formula; symmetry; system; method; result
ZrNb3C4; #166; -3% (0001) biaxial strain; PET-OMAD-S (machine-learned potential); "strain energy Es 28.69 meV per atom; average of the two in-plane principal stresses (tension taken as positive) -14.21 GPa"
rhombohedral bismuth; -; shear strain of +3% between the [0001] and [11-20] directions; PET-OMat-S (machine-learned potential); "strain energy Es 0.847 meV per atom; shear stress 0.223 GPa"
β-K2Hg3Ge2S8; -; uniaxial [100] strain of -3%; PBEsol; "strain energy Es 1.173 meV per atom; uniaxial normal stress (compression negative) -0.440 GPa"
In2SeS; Pmn21; +1.6% biaxial strain in the (001) plane; MACE-MPA-0 (machine-learned potential); "strain energy Es 1.598 meV per atom; average of the two in-plane principal stresses (tension taken as positive) 0.567 GPa"